First-principles data

[r2SCAN meta-GGA] rhombohedral PtCoO2 in R-3m, No. 166, (11-20)-oriented surface, 4.2 Å thick: work function = 4.72 eV
[DFT-LDA] cubic NaPtInPb in F-43m, No. 216, (110)-oriented surface, 7.3 Å thick: work function = 3.37 eV